First-principles data

compound, space group, case, functional, remark, result
Th2SBr2, R-3m, -, r2SCAN+rVV10, -, computed bandgap 0.00 eV
Mg₆Ge₂C₃, Immm, -, DFT-HSE06, -, formation energy -0.04 eV atom⁻¹
Li₆₃Al₈N₈, P3m1, -, DFT-r2SCAN, -, ρ 0.86 g/cc; E_compound − E_competing phases 10 meV/atom; cohesive energy 2.43 eV atom⁻¹; Fermi-level density of states 0.38 per eV per atom
Nb4C3N, R-3m, -, linear response in PBEsol, -, λ_e-ph 1.07
Ca₂InN, Cmcm, -, DFT-r2SCAN, -, "phonon-limited resistivity at 300 K along the most conductive direction (r2SCAN) 66.83 uOhm cm; ratio of the largest to the smallest principal resistivity calculated with r2SCAN 45.72; phonon contribution to the resistivity at 77 K (Ziman formula, r2SCAN meta-GGA) 23.45 uOhm cm; temperature coefficient of the phonon-limited resistivity at 300 K in r2SCAN 0.344 % per K; Drude relaxation time at 300 K (r2SCAN) 5.9 fs; plasma energy ħω_p (r2SCAN) 2.84 eV"
GaSiS, R-3m, "start: r²SCAN, carriers: electrons", G₀W₀@r2SCAN, -, "G0W0 electron effective mass along the lightest direction 0.20 m_e; G0W0 electron effective mass along the heaviest direction 0.28 m_e; assured m*_DOS,e (G₀W₀) 0.21 m_e; G0W0 Fermi surface complexity factor for electrons 1; assured N_v*K* for electrons from one-shot GW 1"
Cs₅SnBi₂P, Pnma, temperature: 300, r2SCAN+rVV10, -, lattice thermal conductivity κ_L in the c direction at 300 K from the phonon BTE with the r2SCAN functional 0.25 W m-1 K-1
Sr₄Re₆O₁₉, P3̄m1, (101̄0) face, DFT-r2SCAN, -, vacuum work function 3.78 eV
AgCd₂InS₄, Cm, -, r2SCAN+rVV10, -, compression modulus 59 GPa
LaSb9As, P4/nmm, -, "r2SCAN+rVV10, for the best-conducting or the mean polarisation", above a zero of ε1 at 5.39 eV that is too damped to count, energy ħω_pl of the lowest plasma resonance (highest-conductivity or mean polarisation) 15.95 eV
Sr₃Pb₂Be₄Ti₄O₁₇, C2, -, DFT-HSE06, -, computed E_g (direct) 3.67 eV; computed E_g (with SOC) 3.51 eV
Cs₂Au₃, Immm, -, rev-vdW-DF2, -, mean atomic volume 31.4 Å³ per atom
WRu₂Zn, Fm3̄m, -, DFT-HSE06, -, mean atomic volume 13.9 Å³ per atom
Mg₄NiO₅, I4/mmm, -, r2SCAN+U, -, compression modulus 173 GPa
Cs₆AuCd, Amm2, (010) face, r2SCAN+rVV10, -, vacuum work function 2.06 eV
CrTiVO₆, Pc, -, r2SCAN+U, -, modulus of rigidity 82 GPa; tensile modulus 213 GPa
Na2SnGeI3Br3, R3, -, r2SCAN+rVV10, -, d_h 43.3 pC/N; minimum principal piezoelectric strain coefficient for a field along the polar axis -20.3 pC/N; largest shear component of the piezoelectric tensor d_ij 76.2 pC/N; k²_max (thickness-shear mode) 11.3 %
Ca₃HfSi₂O₉, P2₁/c, -, DFT-r2SCAN, -, compression modulus 114 GPa
GdInWO6, Pna21, -, DFT-r2SCAN, -, ρ 8.04 g/cc; E_compound − E_competing phases 1 meV/atom; cohesive energy 6.16 eV atom⁻¹
Heusler ScPd₂Sn, Fm3̄m, -, r2SCAN+rVV10, -, formation energy -0.91 eV atom⁻¹
Ni3Si2, P21/m, "(11-1) surface, no spin", DFT-r2SCAN, -, vacuum work function 4.73 eV
ZnMn₂WN₄, Pmn2₁, temperature: 300, Boltzmann equation in the hybrid HSE06, without scattering by spins, "Tr(κ_ph)/3 at 300 K at the HSE06 level 25.9 W m-1 K-1; lattice thermal conductivity along the least conductive direction at 300 K (BTE, HSE06) 19.99 W m-1 K-1; κ_L anisotropy (max/min) at 300 K from the HSE06 phonon BTE 1.45"
ZrPtPb, F-43m, -, DFT-r2SCAN, -, formation energy -0.89 eV atom⁻¹
2H-NbS₂, P6₃/mmc, (0001) face, r2SCAN+rVV10, -, γ_surf 0.19 J m⁻²